Computed values

- Br6MgZr2 [P-3m1]: r²SCAN+rVV10 energy required to release solid Br 2.14 eV/atom, mass fraction released as Br in the first step 23.3 %